formula & space group & case & functional & remark & gallium-69 contact hyperfine constant [MHz] & Ga-69 dipolar hyperfine constant A$_{dip}$ (A∥ = A$_{iso}$ + 2A_dip) [MHz] \\
\hline
InGaZnO4 & P2/m & F on O's site next to Li on Zn's site, Ga and Zn ordered in rows, charge +1, spin 1/2, on the O site with 3 In and 1 Zn at a mean 2.12 Å, about Cs symmetry, nucleus: Ga with 5 O at 1.85 to 2.09 Å, 1.97 Å from the atom with the most spin, mean of 2 alike & PBEsol on HSE06 geometries & the isotropic part lacks core polarization & -49.2 & -0.70 \\
β-gallia & - & Zn-on-Ga substitution (Zn$_{Ga}$), charge 0, spin 1/2, on the Ga site with 4 O at a mean 1.84 Å, about Cs symmetry, nucleus: Ga with 6 O at 1.88 to 2.10 Å, 4.35 Å from the atom with the most spin, mean of 2 alike & PBEsol on HSE06 geometries & the isotropic part lacks core polarization & -7.38 & 0.74 \\
wurtzite GaN & P63mc & Ti on Ga's site, charge 0, spin 1/2, about Cs symmetry, nucleus: Ga with 4 N at 1.94 to 1.96 Å, 3.23 Å from the atom with the most spin, mean of 2 alike & r2SCAN on HSE06 geometries & the isotropic part lacks core polarization; in a test radical the isotropic part was over 25% off the all-electron value & 63.0 & 2.39 \\
zinc-blende GaAs & F-43m & vacancy of As, charge +2, spin 1/2, about C3v symmetry, nucleus: Ga with 4 As at 2.45 to 2.46 Å, 7.83 Å from the atom with the most spin, mean of 6 alike & r2SCAN on HSE06 geometries & this charge is never the stable one; rough, as it's sensitive to the k-mesh; the isotropic part lacks core polarization; in a test radical the isotropic part was over 25% off the all-electron value & 12.9 & 0.47 \\
zinc-blende gallium(III) phosphide & F$\bar{4}$3m, no. 216 & vacancy–vacancy defect pair (V$_{Ga}$–V$_{P}$), charge +1, spin 1/2, about Cs symmetry, nucleus: Ga with 4 P at 2.34 to 2.38 Å, 2.35 Å from the atom with the most spin, mean of 2 alike & HSE & the isotropic part lacks core polarization & -44.9 & 4.66 \\